Calculated properties

Compound; System; Method; Remark; Result
amorphous Ta2O5 with 4.7 OH per nm²; "reaction [C2H5O]* + Hf(NMe2)4 → NMe2* + [C2H5O]Hf(NMe2)3 (Hf(NMe2)4 = tetrakis(dimethylamido)hafnium) at a full inhibitor layer of ethanol (bound by EtOH + OH* → C2H5O* + H2O; 4.7 per nm²), less one molecule per cell,, 1.27 nm² cell"; HSE06-D3(BJ)//r2SCAN+rVV10; "not checked against measurements; in the adsorbed product the ligand only bridges to the surface; one patch of a glass that a learned potential made; the slab has a lower form"; ΔEr for forming the adsorbed products from the non-interacting reactants -1.74 eV
gas-phase reaction VOCl3 + HF → VOFCl2 + HCl; -; transition-state theory on ωB97M-V//PBE0-D3(BJ); "not checked against measurements; the barrier from the reactants' complex may be much higher"; "log10(k_obs/s⁻¹) under pseudo-first-order conditions, 100 Pa co-reactant, 200 °C -2.2; log10(k_obs/s⁻¹) under pseudo-first-order conditions, 100 Pa co-reactant, 300 °C -1.2; log10(k_obs/s⁻¹) under pseudo-first-order conditions, 100 Pa co-reactant, 400 °C -0.6"